First-principles data

tetragonal Ag2 Cu1 Se4 Sn1 (space group I-4), (001)-oriented surface, terminated by AgCu over 2 Se / r2SCAN+rVV10 / work function: 5.1 eV
triclinic Ca2 Fe1 O6 Rh1 (space group P-1), (001)-oriented surface, terminated by a half layer of Fe over O / r²SCAN / work function: 4.4 eV
monoclinic As1 Pd5 (space group C2/m), (11-1)-oriented surface, terminated by Pd over Pd and Pd / r²SCAN / work function: 4.6 eV
Ca4Fe9O17 (space group C2), (110) surface, ending in 2 O over Fe / r²SCAN / work function: 4.6 eV
hexagonal B1 Cr5 Si3 (space group P6_3/mcm), (10-10)-oriented surface, terminated by Si over Cr / r²SCAN / work function: 4.7 eV
FeAl6 (space group Cmcm), (001) surface, ending in half a plane of Al over 2 Al / r²SCAN / work function: 4.3 eV
tetragonal Bi2 Cu2 O2 Se1 Te1 (space group P4mm), (101)-oriented surface, terminated by Se over Cu / r²SCAN / work function: 4.4 eV
orthorhombic Ge5 Rh3 Y2 (space group Ibam), (110)-oriented surface, terminated by a half layer of Rh over Ge / r²SCAN / work function: 4.3 eV
antiperovskite Mn3PdN (space group Pm-3m), (111)-oriented surface, terminated by Mn3Pd over N / r²SCAN / work function: 4.5 eV
orthorhombic Ca1 Ga1 Ir2 La1 (space group Imm2), (011)-oriented surface, terminated by Ir over La / r²SCAN / work function: 3.1 eV
hexagonal Cu1 Sn1 Tm1 (space group P6_3/mmc), (21-30)-oriented surface, terminated by a half layer of Tm over CuSn / r²SCAN / work function: 3.6 eV
hexagonal Cd1 Eu1 Sn1 (space group P6_3mc), (10-10)-oriented surface, terminated by CdSn over CdSn / r²SCAN / work function: 4.3 eV